Computed values

antipolar o-Hf<sub>0.75</sub>Zr<sub>0.25</sub>O<sub>2</sub> (Pbca) with Ge substituted at 3.12% of the cation sites, zero stress, one Hf<sub>23</sub>Zr<sub>8</sub>GeO<sub>64</sub> special quasirandom structure (SQS) / r2SCAN+rVV10 / Q<sub>Bader</sub>(Ge), mean: 2.48 e / Q<sub>Bader</sub>(Hf), mean: 2.73 e / Q<sub>Bader</sub>(Zr), mean: 2.69 e / Q<sub>Bader</sub>(O), mean: -1.36 e